Calculated properties

Ag₃Mg [P6₃/mmc, no. 194] by TASK => calculated energy band gap 0.0 eV
La3P2Se [C2/m] by PBEsol => calculated energy band gap 0.0 eV
Ag2HfSe3 [Imm2] by TPSS => calculated energy band gap 1.5 eV
RbPS₂ [Cc, no. 9] by optPBE-vdW => calculated energy band gap 1.8 eV
beta-Li3N [P63/mmc] by B1WC => calculated energy band gap 2.4 eV; vs experiment: Li3N (P6/mmm): band gap = 2.2 eV (300 K)
Cs4ZnSb2 [R-3m] by DD-RSH-CAM => calculated energy band gap 1.9 eV
In₂O₃ [R3̄, no. 148], [112̄0]–[11̄00] shear strain: +0.75% by rev-vdW-DF2 => calculated energy band gap 1.2 eV; vs experiment: unstrained In2O3 (Ia-3): band gap = 2.7 eV (300 K, indirect)
CdZnO₂ [P4/mmm, no. 123], ε_[001] = +1.2%, uniaxial by r2SCAN+D4 => calculated energy band gap 0.0 eV
Sc₂CaSe₄ [I422, no. 97] by HSE06 => calculated energy band gap 2.2 eV
In₃Ru [P4₂/mnm, no. 136] by B1WC => calculated energy band gap 0.9 eV
IrRuCaAs₂ [I4̄m2, no. 119] by OFR2 => calculated energy band gap 0.0 eV
Ag₄SrBa₃Se₆ [Cm, no. 8], -1.5% (100) biaxial strain by B3PW91 => calculated energy band gap 2.3 eV
Ga₃In₂As₂Sb₃ [R3m, no. 160], -0.5% (101̄0) biaxial strain by optB88-vdW => calculated energy band gap 0.0 eV
MgZn5S5Se [Cm] by B3PW91 => calculated energy band gap 3.5 eV
OsNaCsO₄ [I4̄, no. 82] by r2SCAN+D3(BJ) => calculated energy band gap 1.4 eV
Zr₃SnS₈ [C2/m, no. 12] by rVV10 => calculated energy band gap 0.0 eV